amorphous form of InGaZnO4, In atom (bonded to 6 O; 3.56 Å from the defect) at interstitial H (charge -1; as H on metal; nearest metals Zn at 1.7 Å, In at 1.9 Å, Zn at 2.4 Å, In at 3.1 Å and Ga at 3.5 Å) | HSE06 on r²SCAN geometries (remark: such values missed their lab check, which had only other elements; a learned potential made the glass; usually not the lowest form at this charge; the sign means little, as η is near 1) | C_Q (e²qQ/h) of ¹¹⁵In: -160 MHz